Calculated properties

Calculations on Cs2S3SeSrZn2 [Cm] with optB86b-vdW (remark: doubtful: it includes the strain energy of another functional's geometry) yield a mixing energy relative to Cs2SrZn2Se4 and Cs2SrZn2S4 in the C2/m structure of -1.684 meV atom⁻¹.